DFT results

cubic Sc3GeN (Pm-3m), at 3 GPa by r2SCAN+SOC -> DOS near E_F (about ±0.2 eV) 0.543 states/eV per atom
orthorhombic CuPtWNb (Pmm2) by SCAN+rVV10 -> DOS near E_F (about ±0.2 eV) 0.634 states/eV per atom, mean magnitude of the group velocity on the Fermi surface 4.086 10⁵ m/s
rhombohedral Cd2BaLi2Ge2 (R-3m), +2% [1-100] uniaxial strain, lateral dimensions fixed by PBEsol -> DOS near E_F (about ±0.2 eV) 0.263 states/eV per atom, ΔE vs. the undeformed cell 2.476 meV/atom, uniaxial normal stress (compression negative) 1.898 GPa
cubic FeCaSrBaO6 (F-43m) by LDA -> DOS near E_F (about ±0.2 eV) 0.424 states/eV per atom, spin polarization ratio near the Fermi energy -75.90 %, largest atomic spin magnetic moment 2.240 μ_B
monoclinic Nb2PtSe6 (C2/m), at 2 GPa by optPBE-vdW -> DOS near E_F (about ±0.2 eV) 0.203 states/eV per atom
rhombohedral CdSiN2 (R-3m) by optPBE-vdW -> DOS near E_F (about ±0.2 eV) 0.212 states/eV per atom, mean magnitude of the group velocity on the Fermi surface 2.321 10⁵ m/s
Sr2PtPdPb4 (Amm2) by r²SCAN -> DOS near E_F (about ±0.2 eV) 0.362 states/eV per atom
orthorhombic AlIn3Sr4 (Pmm2) by SCAN -> DOS near E_F (about ±0.2 eV) 0.553 states/eV per atom
Sn2NbSe5S (Cm) by r2SCAN+D3(BJ) -> DOS near E_F (about ±0.2 eV) 0.211 states/eV per atom
hexagonal Ti2VC2 (P6_3/mmc), in the unit cell of HfTi2C2 by LDA -> DOS near E_F (about ±0.2 eV) 0.491 states/eV per atom
rhombohedral Sn4NiPd2 (R-3m), uniaxial [1-100] strain of +3% by HSE06 -> DOS near E_F (about ±0.2 eV) 0.292 states/eV per atom, ΔE vs. the undeformed cell 3.704 meV/atom, uniaxial normal stress (compression negative) 1.840 GPa
LaIr2Zn2 (I4/mmm) by LDA (VWN) -> DOS near E_F (about ±0.2 eV) 0.441 states/eV per atom
trigonal Ga3InN2As2 (P3m1) by PBEsol -> DOS near E_F (about ±0.2 eV) 0.072 states/eV per atom
tetragonal Pt2CoCr (P4/mmm), under biaxial strain of +3% in the (001) plane by HSE12s (remark: doubtful: it relaxed to a cell whose proportions differ from the given one's by over 8%) -> DOS near E_F (about ±0.2 eV) 0.709 states/eV per atom, spin polarization ratio near the Fermi energy -0.05 %, largest atomic spin magnetic moment 3.778 μ_B, ΔE vs. the undeformed cell 173.2 meV/atom, direction-averaged in-plane stress σ_ip (positive for tension) 5.290 GPa
Ru2PtAl3 (P4/mmm), at 10 GPa by HSE06 -> DOS near E_F (about ±0.2 eV) 0.193 states/eV per atom
trigonal Hf3S4SeTe (P3m1) by PBEsol -> DOS near E_F (about ±0.2 eV) 0.192 states/eV per atom